[optB88-vdW] γ-InSe (R3m), sheet, 2 layers: CBM effective mass = 0.15 m₀
[PET-MAD-S 1.6 (machine-learned potential)] AlIn2GaN4 (#6): mean atomic volume = 13.2 Å³ per atom
[PBE+D3(BJ)] V2S2SeTe (#156), indium atom occupying a vanadium lattice site (next to 3 Se and 3 Te), doped with 8.33% indium: unit-cell parameter a = 3.288 Å, lattice constant c = 24.84 Å, mean dopant–neighbour distance over the 6 closest atoms = 2.838 Å, volume change per atom = 2.578 %
[optB86b-vdW] (010) PdNiGe2 surface (#31), slab thickness = 16.7 Å: electron work function = 4.76 eV
[HSE06@PBE] CdTeMoO6 (P-421m), sheet, 1 layer: calculated band-gap energy = 4.63 eV [lab value: bulk CdTeMoO6 (tetragonal, P-421m): band gap 3.59 eV]
[DFT (PBEsol)] AlP (I-4m2), Ge substituting for P, under -0.8% of biaxial strain in the (001) plane, 1 in 27: calculated widest gap in the density of states around E_F = 0.960 eV, calculated occupied-unoccupied gap = 0.000 eV [lab value: undoped AlP (F-43m): band gap 2.45 eV (300 K)]
[DFT (PBEsol)] HfTi2N3 (#139), neutral nitrogen vacancy defect (next to 1 Hf and 5 Ti), supercell of 30 atoms: average nearest-neighbor outward relaxation at the defect site = 0.095 Å, maximum change in position of a host atom = 0.105 Å
[DFT (PBEsol)] Ba3LaAs2 (#71): formation energy from the elements = -0.88 eV atom⁻¹
[rSCAN] α-germanium monosulfide, sheet, 2-layer-thick film (remark: doubtful): hole effective mass (harmonic mean over directions) = 1.328 m₀
[DFT (PBEsol)] SrAl2B2O7 (R32), neutral Al vacancy, 36-atom cell, from the pure elements: defect formation energy = 12.90 eV
[DFT-LDA] ZnInAlO4 (#74), cadmium atom occupying an indium lattice site, substitution level 1/4: total magnetization of the cell = 0.988 Bohr magnetons, maximum local spin moment = 0.132 Bohr magnetons
[DFT-LDA] In2PSb (#156), neutral antimony on the indium site (next to 3 P and 1 Sb), 36-atom host supercell, chemical potentials taken from the elemental phases (remark: doubtful: it includes the strain energy of another functional's geometry): defect formation energy = 1.42 eV
[DFT (PBEsol)] NbP (P-6m2), (11-20) surface, 6.6 Å film: surface formation energy = 2.60 J/m²
[PET-OMAD-S (machine-learned potential)] Sc3Ta3AlGaN2 (#38): mean atomic volume = 15.2 Å³ per atom
[DFT (PBEsol)] FePt2Ni (Pmmm), (110) surface, 6.5 Å film: ⟨d_NN⟩ = 2.578 Å, geometric slab thickness excluding atomic radii = 4.257 Å, minimum nearest-neighbour distance = 2.561 Å
[DFT-LDA] InW (#221): mean atomic volume = 17.3 Å³ per atom
[PBE+D3(BJ)] Sb2STe2 (#160), sheet, 3-layer-thick film: energy of cleavage = 0.58 J/m²
[DFT-LDA] alpha-Si3N4 (P31c), neutral N vacancy (site 3 of 4), 28-atom cell: calculated occupied-unoccupied gap = 0.000 eV
[DFT (PBEsol)] Co2HfSi2 (#139), neutral cobalt on the hafnium site, 25-atom host supercell, chemical potentials taken from the elemental phases: defect formation energy = 3.69 eV
[DFT (PBEsol)] LaRhSn (#189): unit-cell parameter a = 7.410 Å, lattice constant c = 4.211 Å, density ρ = 8.967 g/cm3, ⟨d_NN⟩ = 2.892 Å, average bond length from Sn to its 12 closest atoms = 3.149 Å [lab value: a = 7.479, c = 4.217 Å (ZrNiAl type, X-ray powder diffraction)]
[DFT (PBE)] (11-20) In2BPSb2 surface (#156), slab thickness = 4.2 Å: ⟨d_NN⟩ = 2.378 Å, geometric slab thickness excluding atomic radii = 3.165 Å, minimum nearest-neighbour distance = 2.209 Å
[rev-vdW-DF2] indium antimonide (InSb), (110) slab, slab thickness = 11.5 Å: calculated E_g^dir = 0.478 eV [lab value: bulk InSb (sphalerite, F-43m): band gap 0.17 eV (300 K, direct)]
[DFT (PBE)] LiMg3Ag4 (#229), neutral magnesium vacancy defect, 32-atom host supercell, chemical potentials taken from the elemental phases (remark: doubtful): defect formation energy = 1.42 eV
[PET-OMAD-S (machine-learned potential)] Cd2STe (#160): mean atomic volume = 29.2 Å³ per atom
[DFT (PBE)] Hg3Zn5Se8 (#6), arsenic atom occupying a selenium lattice site (site 5 of 8), doped with 6.25% arsenic: calculated occupied-unoccupied gap = 0.000 eV
[MACE-MPA-0 (machine-learned potential)] (001) rutile iridium oxide surface, slab thickness = 7.9 Å: surface formation energy = 2.23 J/m²
[MACE-MPA-0 (machine-learned potential)] AlIn3O6 (#146): formation energy from the elements = -2.04 eV atom⁻¹
[optB88-vdW] (11-20) HfZrTiN3 surface (#156), slab thickness = 6.3 Å: electron work function = 3.43 eV
[PW91] (100) In2AlN3 surface (#36), slab thickness = 5.1 Å: E_vac − E_CBM = 4.24 eV
[DFT (PBEsol)] Mg2SSe (#8), neutral selenium on the sulfur site (site 1 of 3), 36-atom host supercell, chemical potentials taken from the elemental phases: defect formation energy = 0.41 eV
[PET-OMat-S (machine-learned potential)] Si2CGe (#156), neutral carbon on the germanium site (site 1 of 2), 32-atom host supercell, chemical potentials taken from the elemental phases: defect formation energy = -1.03 eV
[SevenNet-l3i5 (machine-learned potential)] HfZr3O8 (Pmm2), neutral O vacancy (site 4 of 6), 24-atom cell, from the pure elements: defect formation energy = 5.85 eV